Simulation summary

DFT (PBE) predicts that Hf2Ta5C7 (space group I4/mmm, #139) (under uniaxial strain of +1% in the [110] direction) has a lattice constant a of 3.214 Å, a lattice constant c of 31.55 Å, a density of 13.72 g/cm³, a mean distance to the nearest neighbour of 2.240 Å, a shortest distance from Hf to its first shell of neighbours of 2.259 Å and a longest distance from Hf to its first shell of neighbours of 2.285 Å.